Calculated properties

## Ru4ZnGa2Sn in P4/mmm
r2SCAN+rVV10 results
elastic shear modulus: 99 GPa
E-modulus: 257 GPa

## Zr₃NbCu₈Si₈ in P4/mmm, H interstitial
DFT (r2SCAN) results
H–host binding energy for a single guest atom: -1.30 eV
excess volume of the cell with one added H atom over the pristine cell: 4.8 Å3
net spin moment change of the simulation cell after inserting one hydrogen atom: 0.00 μ_B

## Y5Ni2Sb in I4/mcm
DFT (r2SCAN) results
net spin moment: 0.00 μB per atom

## GeSiS₃ in P2₁
r2SCAN+rVV10 results
volumetric mass density: 2.72 g cm⁻³
cohesive energy: 4.13 eV per atom

## PtTe₁₆S₇O₅₆ in Pm
r2SCAN+rVV10 results
E_form: -1.18 eV per atom

## ordered LiSrSb₀.₇₅As₀.₂₅ (0 1 0) in Pmn2₁
r2SCAN+rVV10 results
surface energy σ: 0.78 J/m2

## K₂CoSi₃O₉ in P6₃/m
r2SCAN+U results
atomic volume: 12.4 Å³ per atom

## VMoO₅ in P4/n
r2SCAN+rVV10 results
bulk modulus B: 36 GPa

## ZnBe₄Se₄S in P2₁
r2SCAN+rVV10 results
energy relative to competing phases: 26 meV per atom

## Pt2GeSi in P21, (001) surface
RPA, on RPBE's structures results
ΔE_H* (RPA): -0.55 eV

## Zr₂GeN in P6₃/mmc, rich: N
DFT (r2SCAN) results
E_surf for the lowest-energy termination of the most easily formed face in the N-rich limit: 1.40 J/m2

## LiY₂AgTe₄ (0 0 1) in P4̄
r2SCAN+rVV10 results
surface energy σ: 0.57 J/m2

## Pd12Cu3Sb4 in P63/m, (0001) surface
PET-MAD results
MLIP molecular adsorption energy of H₂ (MLIP-relaxed structures): -0.25 eV

## Zn₂BeSe₃ in Cmc2₁
hybrid DFT (HSE06) results
theoretical smallest valence-to-conduction band separation at the same k-point: 3.22 eV
theoretical Eg^SOC: 3.08 eV

## Nd₃CuO in Cmcm
DFT (r2SCAN) results
remark: 4f moments left out
largest site-resolved magnetic moment: 0.03 μ_B
Js: 0.03 T
unsigned degree of spin polarisation at EF: 2 %

## K₁₈Ni₁₀Sn₁₁O₄₀ in P1
r2SCAN+U results
E_form: -1.69 eV per atom

## FeTi₁₁O₂₄ in Immm
r2SCAN+U results
elastic shear modulus: 108 GPa
E-modulus: 280 GPa

## PoO₂ in Fm3̄m
r2SCANh results
net spin moment: 0.00 μB per atom

## half-Heusler TiNiGe in F-43m, (111) surface, no spin
r2SCAN+rVV10 results
surface energy σ: 2.34 J/m2

## Sc₇ZrNiCuGe₆ (0 1 0) in P1̄
RPBE results
remark: on (010), next to Cu and Sc
activation barrier Ea for N₂(ads) dissociation calculated with the RPBE functional: 0.81 eV
RPBE energy of the N₂ dissociation transition state relative to the gas-phase molecule and clean surface: -0.13 eV

## CdPtO₃ in R3̄
DFT (r2SCAN) results
elastic shear modulus: 42 GPa
E-modulus: 115 GPa

## YGeTe₃ in R3̄
DFT (r2SCAN) results
net spin moment: 0.00 μB per atom

## GdTiTaO₆ in P2₁/c
hybrid DFT (HSE06) results
theoretical smallest valence-to-conduction band separation at the same k-point: 5.18 eV

## CaScMg₇Sn in Cmcm
DFT (r2SCAN) results
atomic volume: 24.3 Å³ per atom